Computed values

Cd4Se2STe in Pmm2 | r2SCAN meta-GGA (remark: doubtful) | hole mass (harmonic mean over directions) 0.257 m_e
LiNa7O4 in C2/m | mBJ (remark: doubtful) | hole mass (harmonic mean over directions) 3.402 m_e
ordered W₀.₇₅Mo₀.₂₅Se₂ in Pmm2, +3.6% strain along the [010] axis, no transverse cell relaxation | DFT (PBE) | hole mass (harmonic mean over directions) 0.970 m_e
lithium metatitanate in C2/c, -2.4% (001) biaxial strain | DFT (PBE) (remark: doubtful) | hole mass (harmonic mean over directions) 1.077 m_e
AlBNAs in P-6m2, +1% biaxial strain in the (0001) plane, other dimensions held | SCAN | hole mass (harmonic mean over directions) 1.018 m_e
ordered Mg₀.₂Cd₀.₄Zn₀.₄O in C2/m, uniaxially strained by -2.25% along [100] | DFT (PBE) (remark: doubtful) | hole mass (harmonic mean over directions) 1.436 m_e
Al₂BN₄Sc in P3m1 | r2SCAN meta-GGA | hole mass (harmonic mean over directions) 1.094 m_e
Se₇Sn₃TeZn₅ in Pm | DFT-LDA | hole mass (harmonic mean over directions) 0.628 m_e
Ca₂LaNaO₁₂Ti₄ in P4̄2m, +0.8% (100) biaxial strain | DFT (PBE) | hole mass (harmonic mean over directions) 1.837 m_e | energy relative to the unstrained cell 1.605 meV/atom | mean in-plane stress, positive in tension 2.698 GPa
As₂Cl₁₂Cs₄Mg in R3̄m, -0.5% (101̄0) biaxial strain | PBE+D3(BJ) (remark: doubtful) | hole mass (harmonic mean over directions) 1.838 m_e
ordered Sr₀.₅Ca₀.₅SnO₃ in I4̄2m | DFT (PBE) (remark: doubtful) | hole mass (harmonic mean over directions) 1.655 m_e
HfPtS₂Se₂, isolated sheet, +0.8% equibiaxial in-plane strain | DFT (PBEsol) | hole mass (harmonic mean over directions) 0.317 m_e | energy relative to the unstrained cell 1.067 meV/atom | mean in-plane stress, positive in tension 0.695 N/m
ordered Zr₀.₅Ti₀.₅O₂ in Pmn2₁, +2% (001) biaxial strain | DFT (PBEsol) (remark: doubtful) | hole mass (harmonic mean over directions) 2.487 m_e
BrCl₅RbTl₅ in Pmmm, -2.4% biaxial strain in (001), no Poisson relaxation | DFT (PBE) | hole mass (harmonic mean over directions) 0.460 m_e | energy relative to the unstrained cell 5.276 meV/atom | mean in-plane stress, positive in tension -1.040 GPa
SnCdS₂ (tin cadmium sulfide), isolated sheet, cell parameters taken from SnCdSe₂ | DFT (PBE) | hole mass (harmonic mean over directions) 0.670 m_e
zinc-blende cadmium sulfide | DFT (PBE) | hole mass (harmonic mean over directions) 0.288 m_e | shear modulus (Hill average) 17.73 GPa | Young's modulus (Hill average) 47.98 GPa | elastic constant C11 67.61 GPa | elastic constant C12 47.74 GPa; vs experiment: CdS (P63mc): shear modulus = 15 GPa, Young's modulus = 45 GPa; CdS (phase not stated): hole mass = 0.8 m_e (weighted average)
Al2GaAs3 in I-4m2, +3% biaxial strain in the (110) plane, other dimensions held | DFT-LDA | hole mass (harmonic mean over directions) 0.136 m_e | energy relative to the unstrained cell 19.90 meV/atom | mean in-plane stress, positive in tension 4.488 GPa
Mg₂ZnO₃ (magnesium zinc oxide) in P6̄m2, -0.5% (0001) biaxial strain | r2SCAN meta-GGA | hole mass (harmonic mean over directions) 1.856 m_e | energy relative to the unstrained cell 0.473 meV/atom | mean in-plane stress, positive in tension -1.321 GPa
InGaO₃ (indium gallium oxide) in R3c, -1.5% (112̄0) biaxial strain | GLLB-SC (remark: doubtful) | hole mass (harmonic mean over directions) 1.754 m_e
YNbO4 in Cmmm, at 6 GPa | DFT (PBE) | hole mass (harmonic mean over directions) 2.248 m_e
BN₂Sb in P3̄m1, uniaxially strained by +1.5% along [0001] | rev-vdW-DF2 | hole mass (harmonic mean over directions) 0.591 m_e | energy relative to the unstrained cell 0.163 meV/atom | uniaxial stress, positive in tension 0.378 GPa
barium nickel fluoride in Cmc2₁, uniaxially strained by -1.5% along [100] | LAK (remark: doubtful) | hole mass (harmonic mean over directions) 7.397 m_e
O₅Pb₂S in C2/m | SCAN (remark: doubtful) | hole mass (harmonic mean over directions) 1.682 m_e
manganese(II) chloride in C2/m, +4.5% shear deformation between [010] and [100] | DFT-LDA (remark: doubtful) | hole mass (harmonic mean over directions) 1.814 m_e
α-O₈P₂Sr₃ | DFT (PBE) | hole mass (harmonic mean over directions) 1.990 m_e
ordered Mg₀.₂₅Cd₀.₅Zn₀.₂₅Te in Cm | DFT-LDA | hole mass (harmonic mean over directions) 0.214 m_e
demicheleite-(Cl) (bismuth sulfochloride) in Pnma, uniaxially strained by -3% along [010] | r2SCAN+rVV10 | hole mass (harmonic mean over directions) 0.694 m_e
La₂YAl₃O₉ (lanthanum yttrium aluminum oxide) in P4/mmm, -0.75% (001) biaxial strain | LAK (remark: doubtful) | hole mass (harmonic mean over directions) 0.963 m_e
GeHfO₈Si₂ in Immm | DFT (PBEsol) | hole mass (harmonic mean over directions) 1.481 m_e
YAlN₂ (yttrium aluminum nitride) in P4̄m2 | mBJ | hole mass (harmonic mean over directions) 1.270 m_e
ordered Ge₀.₃₁₂₅Si₀.₆₈₇₅ in Pm | DFT (PBEsol) | hole mass (harmonic mean over directions) 0.165 m_e
ordered MgGe₀.₅Si₀.₅O₃ in R3 | r2SCAN meta-GGA | hole mass (harmonic mean over directions) 2.284 m_e